According to optB88-vdW//r2SCAN+rVV10, the reaction N-H* + Ru(dmbd)(CO)3 → N-Ru(CO)3(dmbd·H)* (Ru(dmbd)(CO)3 = tricarbonyl(2,3-dimethylbutadiene)ruthenium) on (0001)-oriented β-Si3N4 surface exposing 6.0 Si-H sites/nm² and 6.0 NH sites/nm² (surface cell area 1.50 nm²) (remark: not checked against measurements) has a ΔE, separated reactants → adsorbed products, annealed surface of 0.25 eV.
At the r2SCAN+rVV10 level, the reaction AlH3(NMe3) → AlH2(NMe3)* + H* (AlH3(NMe3) = trihydrido(trimethylamine)aluminium) at a full inhibitor layer of butanethiol (bound by BuSH → C4H9S* + ½ H2; 5.7 per nm²) on clean Ru(0001) (surface cell area 1.57 nm²) (remark: not checked against measurements; other bonds change too; the inhibitors move aside, over an unknown barrier) shows a reaction energy to the adsorbed products, relative to the separated reactants of -0.53 eV.
According to r2SCAN+rVV10, the reaction RuO4 → RuO3* + O* at a full inhibitor layer of 1-octanethiol (bound by OctSH → C8H17S* + ½ H2; 6.1 per nm²), less one molecule per cell, on bare Cu(111) (1.48 nm² cell) (remark: not checked against measurements) has a reaction energy to the adsorbed products, relative to the separated reactants of -2.62 eV.
At the RPBE//r2SCAN+rVV10 level, the reaction MoO2(acac)2 → C10H13MoO6* + H* (by C-H scission, on the surface's metal atoms; MoO2(acac)2 = bis(acetylacetonato)dioxomolybdenum) on distorted cubic TaN(100), bare (surface cell area 1.54 nm²) (remark: not checked against measurements; a structure isn't fully relaxed; its electronic state is in doubt; other bonds change too; the ideal slab's distortion is peculiar to this cell) shows a reaction energy to the adsorbed products, relative to the separated reactants of -3.59 eV.
At the HSE06-D3(BJ)//r2SCAN+rVV10 level, the reaction O-H* + MoCl5 → O-MoCl4* + HCl at a full inhibitor layer of (dimethylamino)trimethylsilane (bound by SiMe3(NMe2) + H* → SiC3H9* + C2H7N; 3.4 per nm²), less one molecule per cell, on Si(100)(2×1) saturated with one OH/H pair per dimer (all OH on one side of the row) (surface cell area 1.18 nm²) (remark: not checked against measurements) shows a reaction energy to the adsorbed products, relative to the separated reactants of -1.11 eV and a ΔE, separated reactants → separated products of -0.82 eV.
At the r2SCAN+rVV10 level, the reaction HfCp(OMe)3 → C8H13HfO3* + H* (by C-H scission; HfCp(OMe)3 = (cyclopentadienyl)trimethoxohafnium) at a full inhibitor layer of aniline (bound by aniline → C6H6N* + ½ H2; 2.7 per nm²), less one molecule per cell, on clean W(110) (surface cell area 1.48 nm²) (remark: not checked against measurements; other bonds change too) shows a reaction energy to the adsorbed products, relative to the separated reactants of -3.25 eV.
According to r2SCAN+rVV10, the reaction O-H* + Ru(EtCp)2 → O-Ru(EtCp)* + EtCpH (Ru(EtCp)2 = bis(ethylcyclopentadienyl)ruthenium) on hydroxylated hexagonal La2O3(0001) (10.0 OH/nm²) (surface cell area 1.20 nm²) (remark: not checked against measurements; the slab has a lower form; the surface has many forms, and lower ones may exist) has a reaction energy to the adsorbed products, relative to the separated reactants of 0.87 eV, a ΔE, separated reactants → separated products of 1.72 eV and an E_des of the gaseous product of 0.84 eV.
At the optB88-vdW//r2SCAN+rVV10 level, the reaction C5H5N* + H2O → C5H5NO + 2 H* at a full inhibitor layer of pyridine (bound by pyridine → C5H4N* + H*; 2.0 per nm²) on amorphous MoO3 with 4.1 × 10¹⁴ OH/cm² (model of Mo native oxide) (surface cell area 1.46 nm²) (remark: r2SCAN+rVV10 missed its lab check on layers' densities and losses; one patch of a glass that a learned potential made) shows an annealed-surface reaction energy, separated reactants to separated products of 0.84 eV.
According to optB88-vdW//r2SCAN+rVV10, the reaction Ru(tmm)(CO)3 → RuC7H6O3* (in which the surface's O-H bond parts; Ru(tmm)(CO)3 = tricarbonyl(trimethylenemethane)ruthenium) on surface-hydroxylated (-111)-oriented monoclinic HfO2 carrying 2.3 terminally bound and 2.3 bridged OH per nm² (surface cell area 1.31 nm²) (remark: not checked against measurements) has a reaction energy to the adsorbed products, relative to the separated reactants of -0.81 eV.
According to r2SCAN+rVV10, the reaction MoO2Cl2 → MoO2Cl* + Cl* at a full inhibitor layer of butanethiol (bound by BuSH + OH* → C4H9S* + H2O; 5.7 per nm²), less one molecule per cell, on wurtzite CoO(0001) with 5.7 bridging OH per nm² (a model of cobalt's native oxide) (1.40 nm² cell) (remark: not checked against measurements; a product has no bond to the surface, and might desorb; a surface atom is drawn up, over an unknown barrier) has a reaction energy to the adsorbed products, relative to the separated reactants of -1.06 eV.
At the optB88-vdW//r2SCAN+rVV10 level, the reaction [C8H18O3P]* + Mo(CO)6 → [C8H18O3P]Mo(CO)5* + CO at a full inhibitor layer of octylphosphonic acid (bound by OctPO3H2 + OH* → PC8H18O3* + H2O; 4.1 per nm²) on a-SiO2 with an OH site density of 4.1 sites/nm² (surface cell area 1.45 nm²) (remark: not checked against measurements; one patch of a glass that a learned potential made; the slab has a lower form) shows a reaction energy to the adsorbed products, relative to the separated reactants of 2.51 eV and a ΔE, separated reactants → separated products of 2.23 eV.
At the RPBE//r2SCAN+rVV10 level, the reaction Hf(NEtMe)4 → C12H31HfN4* + H* (by C-H scission; Hf(NEtMe)4 = tetrakis(ethylmethylamido)hafnium) on clean (100)-oriented TiC surface (surface cell area 1.21 nm²) (remark: not checked against measurements) shows a reaction energy to the adsorbed products, relative to the separated reactants of 1.77 eV.
At the rev-vdW-DF2//r2SCAN+rVV10 level, the reaction Ru(tmm)(CO)3 → Ru(tmm)(CO)2* + CO* (Ru(tmm)(CO)3 = tricarbonyl(trimethylenemethane)ruthenium) at a full inhibitor layer of aniline (bound by aniline → C6H6N* + ½ H2; 3.4 per nm²), less one molecule per cell, on clean WC(0001) (W-terminated) (surface cell area 0.88 nm²) (remark: not checked against measurements; the layer has a lower form) shows a reaction energy to the adsorbed products, relative to the separated reactants of -1.80 eV.
At the optB88-vdW//r2SCAN+rVV10 level, the reaction Ru(PhEt)* + H2 → Ru(H2)* + PhEt (with the co-reactant's H-H bond parted) on AlN(0001), with NH2 on three in four of the top Al atoms and NH3 on the rest, carrying the product of Ru(PhEt)(Et-chd) → Ru(PhEt)* + Et-chd (surface cell area 1.00 nm²) (remark: not checked against measurements; the polar slab has an unscreened field; the precursor's own reaction is doubtful) shows a ΔE, separated reactants → separated products of 0.93 eV.
According to r2SCAN+rVV10, the reaction C4H7O* → C4H6O + H* at a full inhibitor layer of butanal (bound by butanal → C4H7O* + ½ H2; 5.4 per nm²) on clean Pt(111) (surface cell area 1.67 nm²) (remark: this method missed its lab check on layers' densities and losses; other bonds change too; the reference surface relaxed to a lower form) has an energy of reaction to the separated products of 2.21 eV and an E_des of the gaseous product of 1.93 eV.
According to ωB97M-V//r2SCAN+rVV10, the reaction Si-H* + Hf(MeCp)2Me(OMe) → Si-Me* + HfH(MeCp)2(OMe) (Hf(MeCp)2Me(OMe) = methoxo(methyl)bis(methylcyclopentadienyl)hafnium) on H-terminated 4H-SiC(0001) (one H per surface Si atom) (surface cell area 0.98 nm²) (remark: not checked against measurements; on the hexagonally stacked one of this polytype's two terraces) has a reaction energy to the adsorbed products, relative to the separated reactants of -1.19 eV, a ΔE, separated reactants → separated products of -0.33 eV and an E_des of the gaseous product of 0.86 eV.
At the optB88-vdW//r2SCAN+rVV10 level, the reaction O-H* + Hf(NEtMe)4 → O-Hf(NEtMe)3* + HNEtMe (Hf(NEtMe)4 = tetrakis(ethylmethylamido)hafnium) on a-InGaZnO4 with an OH site density of 6.9 sites/nm² (surface cell area 2.33 nm²) (remark: not checked against measurements; one patch of a glass that a learned potential made; the slab has a lower form) shows an annealed-surface reaction energy, separated reactants to separated products of -2.87 eV.
According to optB88-vdW//r2SCAN+rVV10, the reaction AlCl3 → AlCl* + Cl* + Cl* at a full inhibitor layer of butanethiol (bound by BuSH → C4H9S* + ½ H2; 5.9 per nm²) on clean Mo(110) (surface cell area 1.54 nm²) (remark: not checked against measurements; the inhibitors move aside, over an unknown barrier) has a reaction energy to the adsorbed products, relative to the separated reactants of 0.51 eV.
According to optB88-vdW//r2SCAN+rVV10, the reaction CHO2* + H2 → HCOOH + H* at a full inhibitor layer of HCOOH (bound by HCOOH → CHO2* + ½ H2; 5.6 per nm²) on clean (100)-oriented TiN surface (surface cell area 1.78 nm²) (remark: r2SCAN+rVV10 missed its lab check on layers' densities and losses) has a reaction energy to the adsorbed products, relative to the separated reactants of 1.67 eV, a ΔE, separated reactants → separated products of 2.84 eV and an E_des of the gaseous product of 1.17 eV.
At the optB88-vdW//r2SCAN+rVV10 level, the reaction Ge-H* + MoOCl4 → Ge-MoOCl3* + HCl on Si0.5Ge0.5(100), with OH on each dimer's Si and H on its Ge, on alternate sides of the row (1.22 nm² cell) (remark: not checked against measurements; one random arrangement of the alloy) shows a reaction energy to the adsorbed products, relative to the separated reactants of -1.07 eV, a ΔE, separated reactants → separated products of -1.02 eV and an E_des of the gaseous product of 0.06 eV.
According to r2SCAN+rVV10, the reaction Ru(cymene)(chd) → Ru(cymene)* + chd (Ru(cymene)(chd) = (1,3-cyclohexadiene)(p-cymene)ruthenium) on amorphous Ta2O5 with 4.7 OH per nm² (1.27 nm² cell) (remark: not checked against measurements; one patch of a glass that a learned potential made; the slab has a lower form) has a reaction energy to the adsorbed products, relative to the separated reactants of 0.89 eV, a ΔE, separated reactants → separated products of 1.71 eV and an E_des of the gaseous product of 0.82 eV.
According to rev-vdW-DF2//r2SCAN+rVV10, the reaction Ru(dmpd)* + H2 → RuH(dmpd)* + H* (with that H on an atom that held the fragment) on amorphous WO3 with 4.1 OH per nm² (a model of tungsten's native oxide), carrying the product of O-H* + Ru(dmpd)2 → O-Ru(dmpd)* + Hdmpd (surface cell area 1.46 nm²) (remark: not checked against measurements; one patch of a glass that a learned potential made; the path was followed in a higher electronic state; the precursor's own reaction is doubtful) has a ΔE, separated reactants → adsorbed products, annealed surface of 0.56 eV.
According to optB88-vdW//r2SCAN+rVV10, the reaction Mo(NMe2)3* + H2 → MoH(NMe2)2* + HNMe2 (with further changes of bonds) on hydroxylated monoclinic ZrO2(-111), with 4.5 bridging OH per nm², carrying the product of O-H* + Mo(NMe2)4 → O-Mo(NMe2)3* + HNMe2 (surface cell area 1.33 nm²) (remark: not checked against measurements; other bonds change too; the precursor's own reaction is doubtful) has a ΔE, separated reactants → separated products of 0.88 eV.
According to RPBE//r2SCAN+rVV10, the reaction Hf(MeCp)2Me2 → Hf(MeCp)Me2* + MeCp* (Hf(MeCp)2Me2 = dimethylbis(methylcyclopentadienyl)hafnium) on clean Co(0001) (surface cell area 1.47 nm²) (remark: not checked against measurements) has a reaction energy to the adsorbed products, relative to the separated reactants of 0.63 eV.